PbAl4Sb4S in R3m was studied in HISS, where its electron band mass equals 0.49 mₑ.
TiZrGe in I4/mmm was studied in MACE-MPA-0 (machine-learned potential), where its arithmetic mean of the Voigt and Reuss shear moduli equals 56.99 GPa, its Young's modulus (Voigt–Reuss–Hill average) equals 147.1 GPa, its elastic constant C11 equals 148.1 GPa, its elastic constant C12 equals 89.53 GPa, its elastic constant C13 equals 85.43 GPa and its elastic constant C33 equals 269.5 GPa.
Within DFT-PBEsol, Ni5CuAl4 in P4/mmm is found to have an average DOS within approximately ±0.2 eV of the Fermi level of 0.462 states/eV per atom.
C49 zirconium disilicide was studied in LAK, where its average DOS within approximately ±0.2 eV of the Fermi level equals 0.228 states/eV per atom.